Simulation summary

## Ag5F6 in C2/m, (010) surface, 4.9 Å film
PBEsol results
WF: 5.43 eV

## PtCu in Pmc21, (110) surface, 11.4 Å film
r2SCAN results
WF: 5.03 eV

## HfZrRuCo(110) slab in F$\bar{4}$3m, 4.5 Å thick film
r²SCAN+SOC results
WF: 3.92 eV

## CoPt$_3$(110) slab in P4/mmm, 3.8 Å thick film
PBEsol results
WF: 5.62 eV

## Ni$_8$Sb(001) slab in I4/mmm, 7.2 Å thick film
HSE06 results
remark: doubtful: the cells may be in different spin or electronic states, so their differences needn't come from the stated change
WF: 4.47 eV

## TiAl$_3$, (111) thin film, around 11 angstroms thick, outermost aluminum swapped out for cobalt
HSE06 results
WF: 3.87 eV

## MgV$_4$S$_8$(001) slab in F$\bar{4}$3m, 4.9 Å thick film
PBEsol+SOC results
WF: 5.32 eV

## Nb$_2$Se, W-for-Nb substitution ($\mathrm{W_{Nb}}$) (13-fold site) in a sheet, 1 of 16 replaced
HSE06 results
remark: doubtful
WF: 3.96 eV

## SrRh$_2$Ga$_2$(100) slab in P4/nmm, 8.7 Å thick film
r2SCAN results
WF: 3.70 eV

## Li$_2$AuSn$_2$(001) slab in I4$_1$/amd, 19.6 Å thick film
PBEsol+D3 results
WF: 3.79 eV

## VMoRu(100) slab in P4/nmm, 6.0 Å thick film
r²SCAN+D3(BJ) results
WF: 3.88 eV

## Rh(0001) slab in R$\bar{3}$m, 19.6 Å thick film
r²SCAN+SOC results
WF: 5.07 eV
observed: Rh (Fm-3m): work function = 4.98 eV (thermionic)

## NaRuPb2O6 in P21/c, (001) surface, 16.1 Å film
HSE06 results
WF: 4.56 eV

## YZn$_2$Ge$_2$(001) slab in Cmcm, 7.9 Å thick film
PBEsol results
WF: 3.96 eV

## TaRhP(001) slab in Pnma, 10.7 Å thick film
PBEsol results
WF: 4.39 eV

## Ti$_2$VSi$_3$(010) slab in Amm2, 7.5 Å thick film
r2SCAN results
WF: 4.45 eV

## UPt$_3$(0001) slab in P6$_3$/mmc, 7.4 Å thick film
PBEsol results
WF: 4.48 eV

## NbNi$_2$Al(110) slab in P4/mmm, 9.8 Å thick film
PBEsol results
WF: 4.42 eV

## TiIrCoSi(110) slab in F$\bar{4}$3m, 10.4 Å thick film
LDA results
remark: not the ground state
WF: 4.70 eV

## Y$_3$RhAl$_3$Sn$_2$(10$\bar{1}$0) slab in P$\bar{6}$2m, 12.4 Å thick film
HSE06 results
WF: 3.37 eV

## NbSe4 in P4/mcc, (100) surface, 17.6 Å film
HSE06 results
WF: 5.56 eV

## IrCoAl2, (110) film, about 10 Å thick, with Si for the outermost Al
r2SCAN results
WF: 5.16 eV

## Ag2MoBr6 in R-3, sheet, 2 layers
r2SCAN results
WF: 6.35 eV

## Co4Pt2Cu in R-3m, (11-20) surface, 6.5 Å film
optB88-vdW results
WF: 4.58 eV